Q: What does transition-state theory on r²SCAN+rVV10 give for the reaction Ru(tmm)(CO)3 → Ru(tmm)(CO)2* + CO (Ru(tmm)(CO)3 = tricarbonyl(trimethylenemethane)ruthenium) on OCH3-covered SiO2(101) in the α-cristobalite phase with an areal density of 4.9 OCH3/nm² (1.63 nm² cell, gas at 10 Pa) (remark: this method missed its lab check on sticking probabilities)?
A: The activation energy of the reaction from the adsorbed state, from the local Arrhenius slope at 250 °C is 1.78 eV, the log10 of the first-order pre-exponential factor for reaction of the adsorbed species in s⁻¹ at 250 °C is 12.9, the log10 of the surface reaction rate constant relative to the adsorbed state, k in s⁻¹, T = 250 °C is -4.3, the log10(k_−1/s⁻¹) for the reverse step at 250 °C is 8.9 and the lg of the reactive collision probability at the surface at 250 °C is -17.2.

Task: estimate the transition-state theory on optB88-vdW//r²SCAN+rVV10 result for the reaction Ru(tmm)(CO)3 → RuC7H6O3* (in which the surface's O-H bond parts; Ru(tmm)(CO)3 = tricarbonyl(trimethylenemethane)ruthenium) at a full inhibitor layer of (dimethylamino)trimethylsilane (bound by SiMe3(NMe2) + H* → SiC3H9* + C2H7N; 3.1 per nm²), less one molecule per cell, on monoclinic HfO2(-111) hydroxylated to 2.3 OH/nm² at terminal sites and 2.3 OH/nm² at bridging sites (1.31 nm² cell, gas at 10 Pa) (remark: not checked against measurements; the reference layer relaxed to a lower form; with estimated vibrations).
Answer: activation energy of the reaction from the adsorbed state, from the local Arrhenius slope at 250 °C 0.99 eV, log10 of the surface reaction rate constant relative to the adsorbed state, k in s⁻¹, T = 250 °C 3.5, log10(k_−1/s⁻¹) for the reverse step at 250 °C 6.9 and log10(forward TOF / s⁻¹) at 250 °C, without the back reaction -5.5

Q: What does transition-state theory on r²SCAN+rVV10 give for the reaction [C2H5S]* + Ru(tmm)(CO)3 → [C2H5S]Ru(tmm)(CO)2* + CO (Ru(tmm)(CO)3 = tricarbonyl(trimethylenemethane)ruthenium) at a full inhibitor layer of diethyl disulfide (bound by Et2S2 → 2 C2H5S*; 2.8 per nm²), less one molecule per cell, on bare TiN(100) (1.78 nm² cell, gas at 10 Pa) (remark: not checked against measurements; a higher saddle may lie on the way; from a constrained structure, not a true saddle; with estimated vibrations)?
A: The activation energy of the reaction from the adsorbed state, from the local Arrhenius slope at 250 °C is 2.63 eV, the log10 of the first-order pre-exponential factor for reaction of the adsorbed species in s⁻¹ at 250 °C is 13.1, the log10 of the surface reaction rate constant relative to the adsorbed state, k in s⁻¹, T = 250 °C is -12.3 and the lg of the reactive collision probability at the surface at 250 °C is -21.9.

Q: What does transition-state theory on r²SCAN+rVV10 give for the reaction [C4H9S]* + AlCl3 → Cl* + [C4H9S]AlCl2* at a full inhibitor layer of butanethiol (bound by BuSH → C4H9S* + ½ H2; 6.1 per nm²), less one molecule per cell, on bare W(110) (1.48 nm² cell, gas at 10 Pa) (remark: not checked against measurements; from a constrained structure, not a true saddle; the reference layer relaxed to a lower form; the top may be a constrained point on the way into the layer; with estimated vibrations)?
A: The activation energy of the reaction from the adsorbed state, from the local Arrhenius slope at 250 °C is 0.53 eV, the log10 of the first-order pre-exponential factor for reaction of the adsorbed species in s⁻¹ at 250 °C is 12.1, the log10 of the surface reaction rate constant relative to the adsorbed state, k in s⁻¹, T = 250 °C is 7.0 and the lg of the reactive collision probability at the surface at 250 °C is -5.1.

Task: estimate the transition-state theory on rev-vdW-DF2//r²SCAN+rVV10 result for the reaction Ru(EtCp)2 → C14H17Ru* + H* (by C-H scission; Ru(EtCp)2 = bis(ethylcyclopentadienyl)ruthenium) at a full inhibitor layer of 1,3-diisopropylimidazol-2-ylidene (bound by IiPr → C9H15N2* + ½ H2; 1.9 per nm²) on clean Ru(0001) surface (1.57 nm² cell, gas at 10 Pa) (remark: not checked against measurements; with estimated vibrations).
Answer: activation energy of the reaction from the adsorbed state, from the local Arrhenius slope at 250 °C 1.05 eV, log10 of the surface reaction rate constant relative to the adsorbed state, k in s⁻¹, T = 250 °C 2.7, log10(k_−1/s⁻¹) for the reverse step at 250 °C 9.0 and lg of the reactive collision probability at the surface at 250 °C -11.1

Task: estimate the transition-state theory on r²SCAN+rVV10 result for the reaction [C4H9S]* + HfCp2Me2 → Me* + [C4H9S]Hf(C5H5)2Me (HfCp2Me2 = bis(cyclopentadienyl)dimethylhafnium) at a full inhibitor layer of butanethiol (bound by BuSH → C4H9S* + ½ H2; 6.1 per nm²), less one molecule per cell, on clean Cu(111) surface (1.48 nm² cell, gas at 10 Pa) (remark: not checked against measurements; a structure isn't fully relaxed; from a constrained structure, not a true saddle; with estimated vibrations).
Answer: activation energy of the reaction from the adsorbed state, from the local Arrhenius slope at 250 °C 3.73 eV, log10 of the first-order pre-exponential factor for reaction of the adsorbed species in s⁻¹ at 250 °C 12.0, log10 of the surface reaction rate constant relative to the adsorbed state, k in s⁻¹, T = 250 °C -23.9 and lg of the reactive collision probability at the surface at 250 °C -36.7

Task: estimate the transition-state theory on HSE06-D3(BJ)//r²SCAN+rVV10 result for the reaction O-H* + MoCl5 → O-MoCl4* + HCl at a full inhibitor layer of phenylphosphonic acid (bound by PhPO3H2 + OH* → PC6H6O3* + H2O; 3.6 per nm²), less one molecule per cell, on amorphous Al2O3 with 7.2×10¹⁴ OH/cm² (1.11 nm² cell, gas at 10 Pa) (remark: not checked against measurements; one patch of a glass that a learned potential made; the slab has a lower form; with estimated vibrations).
Answer: activation energy of the reaction from the adsorbed state, from the local Arrhenius slope at 400 °C 1.36 eV, log10 of the surface reaction rate constant relative to the adsorbed state, k in s⁻¹, T = 400 °C 3.0, log10(k_−1/s⁻¹) for the reverse step at 400 °C 11.4 and lg of the reactive collision probability at the surface at 400 °C -6.8

Q: What does transition-state theory on rev-vdW-DF2//r²SCAN+rVV10 give for the reaction Si-H* + Hf(OtBu)4 → Si-Hf(OtBu)3* + tBuOH (Hf(OtBu)4 = tetrakis(tert-butoxo)hafnium) on 4H-SiC(0001):H (one Si–H bond per topmost Si) (1.56 nm² cell, gas at 10 Pa) (remark: this method missed its lab check on sticking probabilities; from a constrained structure, not a true saddle; on the hexagonally stacked one of this polytype's two terraces; with estimated vibrations)?
A: The activation energy of the reaction from the adsorbed state, from the local Arrhenius slope at 250 °C is 2.24 eV, the log10 of the surface reaction rate constant relative to the adsorbed state, k in s⁻¹, T = 250 °C is -12.9 and the lg of the reactive collision probability at the surface at 250 °C is -26.3.

Task: estimate the transition-state theory on optB88-vdW//r²SCAN+rVV10 result for the reaction O-H* + Ru(tmm)(CO)3 → O-Ru(CO)3(tmm·H)* (Ru(tmm)(CO)3 = tricarbonyl(trimethylenemethane)ruthenium) at a full inhibitor layer of bis(dimethylamino)dimethylsilane (bound by SiMe2(NMe2)2 + H* → SiC4H12N* + C2H7N; 2.0 per nm²) on native oxide of molybdenum, modeled as amorphous MoO3 with 4.1 OH per nm² (1.46 nm² cell, gas at 10 Pa) (remark: not checked against measurements; a structure isn't fully relaxed; from a constrained structure, not a true saddle; one patch of a glass that a learned potential made; with estimated vibrations).
Answer: activation energy of the reaction from the adsorbed state, from the local Arrhenius slope at 250 °C 1.48 eV, log10 of the surface reaction rate constant relative to the adsorbed state, k in s⁻¹, T = 250 °C -1.1, log10(k_−1/s⁻¹) for the reverse step at 250 °C 3.4 and log10(forward TOF / s⁻¹) at 250 °C, without the back reaction -8.3

Q: What does transition-state theory on optB88-vdW//r²SCAN+rVV10 give for the reaction Mo(PhEt)(PhEt·H)* + H2 → MoH(PhEt)* + PhEt·H2 on amorphous TiO2 with 4.1 OH per nm², carrying the product of O-H* + Mo(PhEt)2 → O-Mo(PhEt)(PhEt·H)* (1.46 nm² cell, gas at 10 Pa) (remark: not checked against measurements; a lower path may exist; one patch of a glass that a learned potential made; other bonds change too; the precursor's own reaction is doubtful)?
A: The activation energy of the reaction from the adsorbed state, from the local Arrhenius slope at 250 °C is 0.88 eV, the log10 of the surface reaction rate constant relative to the adsorbed state, k in s⁻¹, T = 250 °C is 2.2, the log10(k_−1/s⁻¹) for the reverse step at 250 °C is 12.9 and the lg of the reactive collision probability at the surface at 250 °C is -11.2.